Simulation summary

Compound	System	Functional	Remark	Result
thermal ALD of RuAl on Al-terminated RuAl(100) from Ru(C6H6)(chd), then Al(N(CH3)2)3, then H2	doses: 10 Pa for 2 s then 100 Pa for 10 s then 100 Pa for 10 s, with 5 s purges, chd: 1,3-cyclohexadiene	a mean-field microkinetic model on rev-vdW-DF2 (worse than guessing on published processes)	this model missed its lab check; growth from the precursor alone may be false; the model has no sink for the precursor's carbon, so any that stays limits growth; some by-products' volatility is assumed; the cycles deposit an excess of the co-reactant's metal, off the film's composition, with solid C favoured; the co-reactant alone keeps depositing its own metal	net GPC (Al, 400 °C) 8500 atoms/nm²; net GPC (Ru, 400 °C) 0.57 atoms/nm²
thermal ALD of RhAl on Al/Rh-terminated RhAl(110) from [RhCl(PF3)2]2, then Al(N(CH3)2)3, then H2	doses: 10 Pa for 2 s then 100 Pa for 10 s then 100 Pa for 10 s, with 5 s purges	a mean-field microkinetic model on RPBE//rev-vdW-DF2 (worse than guessing on published processes)	this model missed its lab check; growth from the precursor alone may be false; self-limited growth, off the film's composition, with solid Rh2P favoured; not yet steady	net GPC (Al, 100 °C) 0.00 atoms/nm²; net GPC (Rh, 100 °C) 0.54 atoms/nm²
AB-type thermal ALD of TiAl (A = Ti(CH3)Cl3, B = Al(CH3)3) on the Al-terminated γ-TiAl(110) surface	doses: 10 Pa for 2 s then 100 Pa for 10 s, with 5 s purges	a mean-field microkinetic model on RPBE//rev-vdW-DF2 (worse than guessing on published processes)	this model missed its lab check; growth from the precursor alone may be false; the model has no sink for the precursor's carbon, so any that stays limits growth; saturation is unsure, as dense layers rebuild the surface; no growth of TiAl, with solid TiC favoured; that may be false, as this functional puts deposition too far uphill; the precursor alone deposits more if its residues can form a compound; not yet steady	net GPC (Al, 200 °C) 0.048 atoms/nm²; net GPC (Ti, 200 °C) 0.00 atoms/nm²
thermal Al3Sc ALD on the Al/Sc-terminated (111) face of Al3Sc with ScBr3 in the first half-cycle and Al(CH3CH(CH2)CH3)3 in the second	doses: 10 Pa for 2 s then 100 Pa for 10 s, with 5 s purges	a mean-field microkinetic model on r2SCAN+rVV10//rev-vdW-DF2 (worse than guessing on published processes)	this model missed its lab check; no growth of Al3Sc; that may be false, as this functional puts deposition too far uphill	net GPC (Al, 100 °C) 0.00 atoms/nm²; net GPC (Sc, 100 °C) 0.00 atoms/nm²